First-principles data

α-aluminium oxide, Ta_Al, charge -3, spin 1/2, about C1 symmetry, nucleus: Al with 6 O at 1.86 to 2.07 Å, 3.59 Å from the atom with the most spin | HSE06 (remark: this charge is never the stable one) | ²⁷Al nuclear quadrupole coupling constant (NQCC): 4.57 MHz | quadrupolar asymmetry parameter ηQ: 0.66 | N↑ − N↓ in the atom's Voronoi cell: 0.002 electrons | atomic s spin population ρs (PAW sphere): 0.001 electrons | spin-up minus spin-down p occupation in the atom's PAW sphere: 0.001 electrons
wurtzite aluminium nitride, (Ge_Al + C_N) complex, charge +1, spin 1/2, about Cs symmetry, nucleus: Al with 4 N at 1.88 to 1.93 Å, 4.81 Å from the atom with the most spin | r2SCAN on HSE06 geometries | ²⁷Al nuclear quadrupole coupling constant (NQCC): 4.54 MHz | N↑ − N↓ in the atom's Voronoi cell: 0.005 electrons